{"formula": "a shorted capacitor of polar (Pca21) Hf0.5Zr0.5O2 (001) between N-ended TiN(111) electrodes", "case": "8 cation planes thick, ordered alloy, rock-salt TiN strained to fit the film, abrupt single-domain model, polarization counted from cubic fluorite, with 1 O removed for each outermost cation at its top interface, polarized away from the top interface, at the interface that the polarization points toward", "xc": "r2SCAN+rVV10", "remark": "not checked against measurements; the film reconstructed here", "number of contacts per unit area between film Zr and electrode N atoms [per nm²]": 7.6, "shortest distance from a film zirconium atom to an electrode nitrogen atom [Å]": 2.27, "average Zr(film)–N(electrode) contact distance [Å]": 2.55, "number of contacts per unit area between film Zr and electrode Ti atoms [per nm²]": 11.4, "shortest distance from a film zirconium atom to an electrode titanium atom [Å]": 3.11, "average Zr(film)–Ti(electrode) contact distance [Å]": 3.48}